DFT results

Cd1 Hg2 S1 Te2 (space group Imm2), Ga substitutional on Hg (next to 4 Te), sublattice concentration 1/10
functional: GGA-PBEsol
energy of substitution: 0.1 eV

Ag1 Cu2 Mg1 (100) (space group I4/mmm), d_slab = 3.8 Å
functional: r²SCAN
γ_surf: 1.1 J m⁻²

Ir4 Ni1 W5 (space group P4/mmm)
functional: GGA-PBEsol
N(E) within ~0.2 eV of E_F: 0.556 states/eV per atom

Li2TlAsS4 (space group I-42m)
functional: MS-PBEl
ΔE_f: -0.7 eV/atom

InNiF6 (space group R-3)
functional: MACE-MPA-0 (machine-learned potential)
mean atomic volume: 14 A^3/atom

Al1 Ca2 Ge3 Zn4 (space group P-4m2), neutral Ge antisite on the Al site, 40-atom host supercell
functional: r²SCAN+SOC
N(E) within ~0.4 eV of E_F: 0.170 states/eV per atom

MoCo4Pt (space group F-43m), W substituting for Mo, 1 in 4
functional: PBEsol+DMFT
largest long-lived d-shell local moment in the paramagnetic state: 0.475 μB
maximum instantaneous local moment of a d shell: 1.794 μB

Mg4IrPtIn2 (space group P-6m2)
functional: r²SCAN
mean atomic volume: 19 A^3/atom

Ga2 Sb1 Zr5 (space group Fmmm), Sn substitutional on Sb, sublattice concentration 1/4
functional: optB88-vdW
N(E) within ~0.4 eV of E_F: 1.178 states/eV per atom

Ba1 Ir1 P2 Rh1 (100) (space group I-4m2), d_slab = 3.9 Å
functional: HSE
remark: doubtful: the cells may differ in a second way, such as a distortion that only some of them made, so their differences needn't come from the stated change
work function: 4.4 eV

Mg2Al2Se5 (space group P-3m1), Zn substituting for Al, 1 in 8
functional: MACE-MPA-0+D3(BJ) (machine-learned potential)
energy of substitution: 0.8 eV

Mo2 S8 Ta1 Ti1 (space group P-6m2), Re substitutional on Mo, sublattice concentration 1/6
functional: HSE
near-E_F spin polarization: -25.08 %
largest on-site spin moment: 0.427 μB

Mo2 Ni1 Rh1 (space group I4/mmm)
functional: rMS-RPBEl
remark: doubtful: it includes the strain energy of another functional's geometry
ΔE_f: -0.1 eV/atom

Be1 S2 Zn1 (space group I-42d), Cu substitutional on Zn, sublattice concentration 1/8
functional: HSE
remark: doubtful: it includes the strain energy of another functional's geometry
energy of substitution: 2.2 eV

Fe1 Ga3 (space group P42/mnm), N substitutional on Ga (3-fold site), sublattice concentration 1/24
functional: HSE
remark: doubtful: it includes the strain energy of another functional's geometry
energy of substitution: 3.7 eV

4Hc-TaSe2, I substitutional on Se (site 2 of 4), sublattice concentration 1/24
functional: r²SCAN+rVV10+SOC
N(E) within ~0.4 eV of E_F: 0.592 states/eV per atom